Calculated properties

formula & symmetry & case & functional & volume [Å³/atom] \\
\hline
MgHf₂Ti & P4/mmm, no. 123 & - & PBEsol & 20.4 \\
ZnCd₃Sb₈ & P1, no. 1 & - & PBEsol & 33.8 \\
Sn₃GeS₂Se₆ & P3m1, no. 156 & (0001)-plane biaxial strain: -0.8% & LDA & 22.9 \\
Ge₉Si & R3m, no. 160 & - & r2SCAN & 22.5 \\
half-Heusler titanium cobalt antimonide & - & (001)-plane biaxial strain: +1.5% & r2SCAN & 17.1 \\
Cd₂SSe & R3m, no. 160 & (0001)-plane biaxial strain: +1.5% & r2SCAN & 27.6 \\
SrHg₃Ga & I4mm, no. 107 & +1.5% strain applied along the [100] axis & r2SCAN & 25.6 \\
W₂IrCo & I4/mmm, no. 139 & - & HSE06 & 13.8 \\
MgYAlSn2 & P3m1 & - & r2SCAN & 26.2 \\
CaCu2Ag2 & I4/mmm & - & PET-OMat-S (machine-learned potential) & 19.2 \\
CsIn₄I₅ & I4/m, no. 87 & - & SevenNet-l3i5 (machine-learned potential) & 46.3 \\
Mg₂Zn₅STe₆ & R3m, no. 160 & - & LDA & 27.0 \\
Sn2GeSiAs4 & I-42m & - & r2SCAN & 25.6 \\
RuNiCu₄ & P4/mmm, no. 123 & - & HSEsol+SOC & 11.5 \\
K₂LiScI₂Br₄ & I4/m, no. 87 & (110)-plane biaxial strain: +1.5% & r2SCAN & 32.7 \\
Lu₂Zr₂O₇ & C2/m, no. 12 & - & r2SCAN & 15.8 \\
TiRuNiAl & P4mm & - & LDA & 12.8 \\
HfCu₃S₄ & I4̄2m, no. 121 & - & r2SCAN & 19.3 \\
Ca₃MgO₄ & Cmmm, no. 65 & +0.8% strain applied along the [001] axis & rigid-ion Morse (force field) & 12.7 \\
Y4N2BrCl5 & Cm & - & PET-OMAD-S (machine-learned potential) & 22.5 \\
CSi₇ & Amm2, no. 38 & - & PBEsol & 17.3 \\
Ti2Hg & I4/mmm & - & HSE06 & 18.0 \\
Ba₂Cl₅ & Ibam, no. 72 & - & PBEsol & 26.9 \\
CuInTeS & Cc, no. 9 & - & LDA & 23.9 \\